crystal	space group	functional	remark	undoped Seebeck coefficient with scattering by density of states (600 K) [μV/K]	undoped Seebeck coefficient with scattering by density of states (900 K) [μV/K]
orthorhombic CuGaSeS	I212121	r²SCAN with spin–orbit coupling	The undoped crystal's own electrons and holes change the coefficient by 10 μV/K or more up to 10¹⁸ per cm³ at 900 K, and the second set's often at heavier doping and lower temperature too. Those values hang on the gap, and on giving electrons and holes the same relaxation time. r2SCAN usually makes a gap too narrow. HSE06 gives these bands a gap of 1.72 eV	-749	-484